Computed values

## amorphous SiO2 of low density, reaction Si-O + NH3 → Si-NH2 + H-O of one molecule with one Si-O bond, mean over 3 typical bonds
r2SCAN+rVV10 results
remark: this method missed its lab check on reaction energies; the glass is a bond-switching model
product-state energy with the free molecule plus empty glass as the zero of energy (negative = more stable): 0.87 eV

## 5-atom Fe cluster on bare β-Si$_{3}$N$_{4}$(0001), lowest-energy structure found, unreacted with the surface
rev-vdW-DF2 results
remark: the same calculation in r2SCAN+rVV10 missed its lab check; the surface is metastable, as it has a lower form
energy gain per atom on clustering of isolated adatoms (positive if clustering is favourable): -0.18 eV
excess energy per atom relative to the bulk metal: 0.61 eV
cluster binding energy per atom with respect to atoms in vacuum (> 0 if bound): 4.43 eV
fragmentation energy into adsorbed clusters of 3 and 2 atoms: -0.80 eV

## bare W(110), ordered monolayer of the carboxylic acid C7H5F9O2 (R-COOH → RCOO* + ½ H2, R = 1H,1H,2H,2H-perfluorohexyl), 3.54 molecules per nm², 1 per cell
optB88-vdW on rev-vdW-DF2 geometries results
remark: not checked against measurements; noisy by about 0.05 eV
bare-surface work function Φ$_{0}$: 5.06 eV

## the gas-phase ligand exchange TaCl5 + GeH4 → TaHCl4 + GeH3Cl
ωB97M-V//ωB97X-D3(BJ) results
remark: not checked against measurements
activation enthalpy ΔH‡ at 298 K for the singlet pathway from isolated reactants: 86.7 kJ mol⁻¹

## In-substituted Zn$_{0.67}$Mg$_{0.33}$O in the zinc blende structure, 4.17% of cation sites, charge-balanced by empty cation sites (2.08% of cation sites), zero external stress, random alloy modelled by one Zn$_{29}$Mg$_{16}$In$_{2}$O$_{48}$ SQS
HSE06 on r2SCAN+rVV10 geometries results
remark: not checked against measurements
energy difference from the wurtzite phase, E − E$_{wurtzite}$: 43.4 meV per formula unit

## ferroelectric orthorhombic hafnium oxide, Ti-for-Hf substitution adjacent to a native O interstitial, charge +1, spin 1/2, about C1 symmetry, nucleus: O with 1 Ti at 2.04 Å and 2 Hf at 2.04 to 2.17 Å, 2.43 Å from the atom with the most spin
PBEsol on HSE06 geometries results
remark: this charge is never the stable one; the electron may be partly the host's own; the sign means little, as η is near 1
¹⁷O NQCC: -1.34 MHz

## α-Al2O3 [R-3c], Si on Al's site next to Si on Al's site, charge +1, spin 1/2, about C1 symmetry, nucleus: O with 1 Si at 1.70 Å and 2 Al at 1.85 to 1.96 Å, 2.45 Å from the atom with the most spin
PBEsol on HSE06 geometries results
remark: this charge is never the stable one
¹⁷O A$_{iso}$: -111 MHz
anisotropic part b of the ¹⁷O hyperfine interaction (A∥ = a$_{iso}$ + 2b): -9.29 MHz
spin density integrated over the atom's Voronoi cell: 0.083 electrons

## boron phosphide [F$\bar{4}$3m], under uniaxial tension along [111], all other stress components relaxed
r²SCAN results
strain energy at 1% tensile strain: 1.6 meV/atom
strain energy at 2.5% tensile strain: 9.4 meV/atom
strain energy at 5% tensile strain: 35.6 meV/atom
strain energy at 7.5% tensile strain: 76.0 meV/atom
strain energy at 10% tensile strain: 127.8 meV/atom
strain energy at 12.5% tensile strain: 187.7 meV/atom

## the reaction Al(CH3)2Cl* → Al(CH3)Cl* + CH3* on Al-terminated θ-CuAl2(001) precovered with 2.2 hfac per nm², 1.83 nm² cell, hfac: hexafluoroacetylacetonate
harmonic transition-state theory on rev-vdW-DF2 results
remark: this method missed its lab check on clean surfaces' barriers; the layer rearranges into a lower form than its reference; the layer has a lower arrangement that the search missed; counts from the reactant's rearranged layer; the top may be too high, as its layer is in a higher form than the reactant's; the search may have missed a lower arrangement of the layer; may be too fast, as any rise to the separated fragments isn't counted
log10 k$_{f}$(200 °C) in s⁻¹: 6.3
log10 k$_{f}$(300 °C) in s⁻¹: 7.4
log10 k$_{f}$(400 °C) in s⁻¹: 8.1

## a-ZnSnO$_{3}$, reaction Zn-O + HF → Zn-F + H-O of one molecule with one Zn-O bond, at one 2 Å bond picked for a low transition state and for a low product, with the attacked Zn bonded to 4 O, and the leaving O to 1 Zn and 2 Sn at angles of 102° and 117° to the bond
r2SCAN on r2SCAN+rVV10 geometries results
remark: the same calculation in r2SCAN+rVV10 missed its lab check on reaction energies; a learned potential made the glass; other bonds change too; the search is unsure in glasses with a metal; the molecule falls apart with no barrier; the attacked bond doesn't fully break; includes a lasting rearrangement of the glass
product-state energy with the free molecule plus empty glass as the zero of energy (negative = more stable): -1.52 eV

## transition state in the aqueous cleavage of the Sn-O bond of SnF3-OSi(OH)3 (a cluster model of a silicate of Sn) by acid hydrolysis with H3O⁺, 3 further explicit waters, etchant at 1 mol/L, hydrolysis; at this point: Sn-O breaks
B3LYP-D4/C-PCM results
Sn-O bond distance (bond to the leaving group): 2.659 Å
imaginary frequency magnitude: 63 cm-1

## diamond cubic silicon [Fd$\bar{3}$m], In at a substitutional site adjacent to Te at a substitutional site, lowest-energy structure taken separately for each charge
HSE results
lowest eigenvalue of the elastic dipole tensor in charge state 0 (positive for lattice expansion): 9.3 eV
middle principal value of the elastic dipole tensor P$_{ij}$ at q = 0 (positive = expands the crystal): 15.9 eV
largest principal value of the elastic dipole tensor in charge state 0 (positive for lattice expansion): 15.9 eV